First-principles data

Q: What does r²SCAN give for a (011)-oriented ordered Hf2.5Zr0.5N2 surface (Pmmm)?
A: The surface energy σ is 2.2 J m⁻².

Q: What does r²SCAN give for a (210)-oriented Ba4Ag3Si20 surface (P-43n)?
A: The surface energy σ is 0.9 J m⁻².